Simulation summary

According to r2SCAN+rVV10, SiMe4 adsorbed on chlorinated monoclinic HfO2(-111), with 2.3 terminal Cl and 6.9 bridging Cl per nm² (molecularly adsorbed at 0.76 per nm²) (remark: not checked against measurements) has an adsorption energy (negative if bound) of -0.36 eV.
According to ωB97M(2)//PBE0-D3(BJ), the gas-phase reaction AsH2Br → AsH + HBr (remark: not checked against measurements) has a ΔH_298K for the reaction of 186.4 kJ mol⁻¹.
According to scalar-relativistic Hartree-Fock, an isolated neutral Sr–I atom pair (lowest electronic state found, head-on collision, vs. center-of-mass energy) (remark: not checked against measurements) has a r_min at 1 eV of 2.295 Å, a r_min at 3 eV of 2.185 Å, a r_min at 10 eV of 1.956 Å, a r_min at 30 eV of 1.653 Å, a r_min at 100 eV of 1.278 Å and a r_min at 300 eV of 0.970 Å.
According to LAK on r2SCAN geometries, an O atom (bonded to 1 In and 3 Zn; 3.04 Å from the defect) at an O vacancy (charge 0; the missing O was bonded to 4 Zn; nearest metals Zn at 1.7 Å, Zn at 1.8 Å, Zn at 2.0 Å, Zn at 2.1 Å and Zn at 2.8 Å) in amorphous In-Ga-Zn oxide (In:Ga:Zn = 1:1:4) (remark: such values missed their lab check; a learned potential made the glass) has a C_Q (e²qQ/h) of ¹⁷O of -3.66 MHz.
According to r2SCAN-D4//ωB97X-D3(BJ), the gas-phase dissociative ionization e⁻ + ZrCl2(OiPr) → ZrCl(OiPr) + Cl⁺ + 2 e⁻ (remark: not checked against measurements; a ground state's spin is unsure) has a thermodynamic threshold energy at 0 K of 18.43 eV.
According to CCSD(T)//ωB97X-D3(BJ), the electron-attachment-induced cleavage of vapor-phase H2S into neutral SH and the atomic hydrogen anion (remark: not checked against measurements) has a thermodynamic threshold energy at 0 K of 3.12 eV.
According to r2SCAN+rVV10//rev-vdW-DF2, the conversion of adsorbed Al(CH3)2Cl2 and adsorbed RuCl(CO)3 into adsorbed Ru(CH3)Cl(CO)3 and adsorbed Al(CH3)Cl2 on Al-terminated RuAl(100) (remark: this method puts whole depositions too far uphill) has a reaction energy with each species adsorbed separately of 0.87 eV.
At the r2SCAN on HSE06 geometries level, an Au–C defect pair (Au_Si–C_Si) in diamond cubic silicon (charge -1, spin 1, about C3v symmetry, nucleus: Si with 4 Si at 2.35 to 2.38 Å, 5.51 Å from the atom with the most spin, mean of 3 alike) shows a ∫(ρ↑ − ρ↓) dV over the atom's Voronoi cell of 0.008 electrons.
At the r2SCAN-D4/SMD//B3LYP-D4 with no outer waters level, the aqueous conversion of [Pb(C3H4N2)(OH)(H2O)2]⁺ (distorted seesaw, singlet, ligand bound by 1 ring N, protonated at ring N) to [Pb(C3H4N2)(OH)]⁺ (bent, singlet, ligand bound by 1 ring N, protonated at ring N) (balanced by liquid water; ligand, in any protonation state: pyrazole) (remark: not checked against measurements) shows a ΔG° at 25 °C of 14.8 kJ mol⁻¹.
According to transition-state theory on RPBE with PBEsol's prefactor, a single copper adatom at an A-type step, with its square microfacet, on Pt(111) (remark: the same calculation in r2SCAN+rVV10 missed its lab check on barriers) has a rate constant k(25 °C) per path for descent of the step by hopping of 3.9e+08 s⁻¹, a rate constant k(100 °C) per path for descent of the step by hopping of 2.3e+09 s⁻¹, a rate constant k(250 °C) per path for descent of the step by hopping of 1.7e+10 s⁻¹ and a rate constant k(400 °C) per path for descent of the step by hopping of 5.1e+10 s⁻¹.
At the LAK + Boltzmann transport with a constant relaxation time level, ZrAl3-type Pd3In (r²SCAN geometry) (remark: the same calculation in r2SCAN missed its lab check on Hall coefficients for a constant mean free path) shows an ordinary low-field Hall coefficient R_H for B ∥ a at 295 K (negative for electrons) of 7.41 ×10⁻¹⁰ m³/C, an ordinary part of the weak-field Hall coefficient at 295 K for H//c (R_H < 0 if electron-like) of 2.36 ×10⁻¹⁰ m³/C and a direction-averaged ordinary low-field Hall coefficient R_H at 295 K (negative for electrons) of 5.73 ×10⁻¹⁰ m³/C.
At the r²SCAN level, a Ti vacancy in a stack of amorphous HfO2 between TiN(001) electrodes with 5.2 more O per nm² (interface 1, first electrode layer from the oxide, 5 nitrogen and 1 oxygen neighbours, N = 8.6×10¹³ cm⁻²) (remark: one site in one model; includes another atom's leaving its site) shows a closest O···N contact across the vacant site of 2.94 Å.
At the B3LYP-D4/C-PCM with no outer waters level, aqueous [CdCl(H2O)5]⁺ (octahedral, singlet) shows a harmonic wavenumber of the highest-frequency mode of 3829 cm^-1.
According to rev-vdW-DF2, CH3CH(CH3)CH3 adsorbed on Mo/N-terminated β-Mo2N(001) has a ΔZPE of adsorption of -0.02 eV, a sum of net atomic Bader charges over the adsorbate of -0.05 e, an adsorbate-induced work function change, one adsorbate per 1.08 nm² of -0.47 eV and a highest harmonic vibrational frequency of the adsorbate of 3006 cm^-1.
At the ωB97X-D3(BJ) level, vapor-phase SiH2 insertion into a bond of ZrF4 producing Zr(SiH2F)F3 shows an entropy of the singlet transition state for step 2 of 2 relative to the separated reactants at 298 K and 1 bar of -144.4 J/(mol K) and a ΔZPE‡ relative to separated reactants (singlet path, step 2 of 2) of 14.7 kJ mol⁻¹.
According to harmonic transition-state theory on r2SCAN+rVV10//rev-vdW-DF2, the elementary step acacH* → acac* + H* on the (111) surface of molybdenum (Hacac: acetylacetone (enol), acac: acetylacetonate) (remark: the same calculation in rev-vdW-DF2 missed its lab check on barriers) has a log10 of the forward rate constant in s⁻¹ at 200 °C of 9.9, a log10 of the forward rate constant in s⁻¹ at 300 °C of 10.6, a log10 of the forward rate constant in s⁻¹ at 400 °C of 11.0, a 300 °C reverse rate constant per site at unit coverages, log10(k/s⁻¹) of -0.9 and a log10 of the reactive sticking coefficient at 300 °C of 0.0.